- rhombohedral ordered RbTa0.5Nb0.5O3 (R3m): PBEsol static dielectric constant κ 44.7